First-principles data

| formula | symmetry | functional | result |
|---|---|---|---|
| Sc2CuAs | P21/m | r2SCAN | closest Cu–As contact distance 2.48 Å; closest Sc–Cu contact distance 2.76 Å |
| Ag<sub>2</sub>TeS | P1 | r²SCAN+rVV10 | closest Ag–S contact distance 2.42 Å; closest Te–S contact distance 2.47 Å |
| Sc2Au | P-62m | r2SCAN | closest Sc–Au contact distance 2.64 Å |
| La<sub>3</sub>Pd<sub>4</sub>Zn<sub>4</sub> | Immm | r2SCAN | closest Pd–Zn contact distance 2.60 Å; closest La–Pd contact distance 3.05 Å |
| Ga<sub>6</sub>Al | P4/nbm | r2SCAN | nearest-neighbour spacing d(Ga–Ga) 2.43 Å; closest Ga–Al contact distance 2.75 Å |
| Tm<sub>2</sub>Cu(SO<sub>4</sub>)<sub>2</sub>(TeO<sub>3</sub>)<sub>2</sub> | P-1 | r²SCAN+U | closest S–O contact distance 1.46 Å; closest Te–O contact distance 1.88 Å; closest Cu–O contact distance 1.94 Å; closest Tm–O contact distance 2.22 Å |
| Nb2Mn3Ga | C2 | r2SCAN | nearest-neighbour spacing d(Mn–Mn) 2.43 Å; closest Mn–Ga contact distance 2.50 Å; closest Nb–Mn contact distance 2.87 Å |
| Ni<sub>6</sub>SnSi | P4/mmm | r2SCAN | nearest-neighbour spacing d(Ni–Ni) 2.43 Å; closest Ni–Si contact distance 2.43 Å; closest Ni–Sn contact distance 2.54 Å |
| Fr<sub>2</sub>Cu<sub>2</sub>TiTe<sub>4</sub> | C222 | r²SCAN+rVV10 | closest Cu–Te contact distance 2.62 Å; closest Ti–Te contact distance 2.62 Å; closest Fr–Te contact distance 3.91 Å |
| Ba<sub>2</sub>ScNpO<sub>6</sub> | C2/m | r2SCAN | closest Sc–O contact distance 2.12 Å; closest Np–O contact distance 2.13 Å; closest Ba–O contact distance 2.80 Å |
| Fe<sub>6</sub>CoPt<sub>5</sub> | Immm | r2SCAN | closest Fe–Co contact distance 2.55 Å; closest Fe–Pt contact distance 2.60 Å |
| C<sub>12</sub>H<sub>14</sub>ClN<sub>5</sub>O<sub>2</sub>S | P-1 | r²SCAN+rVV10 | closest H–O contact distance 0.97 Å; closest H–N contact distance 1.02 Å; closest C–H contact distance 1.08 Å; closest C–N contact distance 1.15 Å; closest C–O contact distance 1.36 Å; nearest-neighbour spacing d(C–C) 1.38 Å |